Computed values

At the r2SCAN level, Zr2P2O [C2/m] ((100)-plane biaxial strain: -2%) shows a cell volume per atom of 18.4 Å^3/atom.
According to LDA, PbAg2SiS2Se2 [Fmm2] has a directional harmonic mean hole mass ⟨1/m_h*⟩⁻¹ of 0.578 m0.
At the HSE06 level, SiC [P42/mnm] shows a computed bandgap of 3.03 eV. Measurements on SiC (4H, P63mc) find a band gap of 3.28 eV (p-type).
According to rSCAN, Mg4CsSb3 [P4/mmm] has a heat of formation of -0.63 eV per atom.
According to HSE06, ZrHfC [Pmn21] (with the lattice vectors of HfTiC) has an electronic DOS in a window of about ±0.2 eV centered on the Fermi energy of 0.450 states/eV per atom.
According to PBEsol, ordered PdTe0.75Se1.25 [P3m1] has an aggregate compressional wave velocity V_P of 3.814 km/s, a transverse elastic wave velocity in the polycrystal of 1.953 km/s and a Debye temperature from elastic wave velocities of 236.5 K.
According to rev-vdW-DF2, AgAuZr2 [Cmmm] (with the lattice vectors of Zr2AuZn) has an electronic DOS in a window of about ±0.2 eV centered on the Fermi energy of 0.970 states/eV per atom and a Fermi velocity averaged over the Fermi surface of 5.142 10⁵ m/s.
According to r2SCAN, ordered Mg0.5Cd0.5Se [P-4m2] ((100)-plane biaxial strain: +1.5%) has a cell volume per atom of 28.0 Å^3/atom.